Calculated properties

1. orthorhombic In2 S3 (Cmc2₁), atomically thin sheet, 1-layer: HSE06+D3 cleavage energy E_cl 0.23 J m-2